| Formula | Space group | Theory | Cell volume per atom [A^3/atom] |
|---|---|---|---|
| hexagonal Ge3Ni6Si3Ta | P-6m2, no. 187 | GGA-PBEsol | 12.3 |